Task: estimate the DFT-PBEsol result for SnZr2Ba3O9 [#164].
Answer: bulk modulus 160 GPa

Task: estimate the PET-OMAD-S (machine-learned potential) result for TlRbTe [#160].
Answer: bulk modulus 16 GPa

Task: estimate the SevenNet-l3i5 (machine-learned potential) result for YNa2SbO4 [#10].
Answer: bulk modulus 73 GPa

Q: What does DFT-r2SCAN give for InFe2Sc [#225] (remark: doubtful)?
A: The bulk modulus is 98 GPa.

Task: estimate the PET-OMat-S (machine-learned potential) result for LaMg6Al2 [P4/mmm].
Answer: bulk modulus 43 GPa

Q: What does SevenNet-l3i5 (machine-learned potential) give for ordered Sn0.4375Ge0.375Si0.1875 [#6]?
A: The bulk modulus is 55 GPa.

Task: estimate the PET-OMAD-S (machine-learned potential) result for Al2GaN2Sb [#4].
Answer: bulk modulus 120 GPa

Task: estimate the DFT-r2SCAN result for BiAl3Sb2O6 [#12].
Answer: bulk modulus 155 GPa

Task: estimate the DFT-PBEsol result for ZnNb2Hf2 [#139].
Answer: bulk modulus 135 GPa

Q: What does DFT-PBEsol give for InCs3P2 [#72]?
A: The bulk modulus is 16 GPa.

Task: estimate the DFT-PBEsol result for CrCu3Se4 [P-43m].
Answer: bulk modulus 39 GPa

Task: estimate the PET-OMAD-S (machine-learned potential) result for ordered GaTe0.5Se0.5 [#166].
Answer: bulk modulus 58 GPa

Task: estimate the DFT-HSE06 result for AlHfZr6 [#187].
Answer: bulk modulus 101 GPa

Q: What does r2SCAN+D3(BJ) give for V3S2 [#139]?
A: The bulk modulus is 86 GPa.

Q: What does SevenNet-0 (machine-learned potential) give for ZnLaAs [#156]?
A: The bulk modulus is 65 GPa.

Q: What does DFT-HSE06 give for SnBaRb2I6 [#146]?
A: The bulk modulus is 13 GPa.

Q: What does PET-MAD-S 1.6 (machine-learned potential) give for In2CuIr [#47]?
A: The bulk modulus is 133 GPa.

Q: What does HSE12 give for Nb6CN2 [#149]?
A: The bulk modulus is 287 GPa.

Q: What does DFT-HSE06 give for Ga3Ti4 [#191]?
A: The bulk modulus is 131 GPa.

Q: What does DFT-PBEsol give for AlScSi2O7 [#5]?
A: The bulk modulus is 173 GPa.

Task: estimate the SevenNet-0 (machine-learned potential) result for GaCu4Fe3 [#123].
Answer: bulk modulus 154 GPa

Task: estimate the DFT-PBEsol result for KRbCsSb [#216].
Answer: bulk modulus 14 GPa

Task: estimate the BEEF-vdW result for LiYPdPb [F-43m].
Answer: bulk modulus 68 GPa

Q: What does PET-OMAD-S (machine-learned potential) give for Ca4GeTe5 [#79]?
A: The bulk modulus is 37 GPa.

Q: What does DFT-PBEsol give for Pt7AgGe2 [#8]?
A: The bulk modulus is 210 GPa.

Q: What does PET-MAD-S 1.6 (machine-learned potential) give for LaSn2 [P-3m1] (remark: doubtful: it relaxed to a cell whose proportions differ from the given one's by over 8%)?
A: The bulk modulus is 60 GPa.

Q: What does DFT-r2SCAN give for BiAu [#63]?
A: The bulk modulus is 50 GPa.

Task: estimate the DFT-HSE06 result for ZrAuZn2 [P4/mmm].
Answer: bulk modulus 111 GPa

Q: What does vdW-DF2 give for GaBiO2S [#99]?
A: The bulk modulus is 81 GPa.

Q: What does PET-OMAD-S (machine-learned potential) give for ZrY2N3 [#139]?
A: The bulk modulus is 199 GPa.

Q: What does PET-MAD-S 1.6 (machine-learned potential) give for AlKS2 [#119]?
A: The bulk modulus is 43 GPa.

Q: What does SevenNet-0+D3(BJ) (machine-learned potential) give for Zr2S4Br3Cl [P1]?
A: The bulk modulus is 22 GPa.